Simulation summary

crystal, symmetry, functional, average first-shell bond length around the Mg site [angstrom]
LiMg3O4Tl, "Cm, #8", r2SCAN, 2.054